Calculated properties

| Formula | Space group | Theory | Bulk modulus [GPa] |
|---|---|---|---|
| Ta₃V₂CN₄ | P-6m2 | DFT (PBEsol) | 341 |
| LuScSi₂O₇ | C2 | r2SCAN meta-GGA | 166 |
| NiGaP | F-43m | DFT (PBEsol) | 139 |
| YAgP | P-6m2 | HISS | 100 |
| MoRu₃Ge₂ | P4/mmm | HSE06 hybrid DFT | 279 |
| VCrTi₂Ta₂C₆ | C2 | PET-OMat-S (machine-learned potential) | 266 |
| ReMo₃S₄Se₂Te₂ | P3m1 | rVV10 | 51 |
| CdBe₆S₇ | R3m | DFT (PBEsol) | 88 |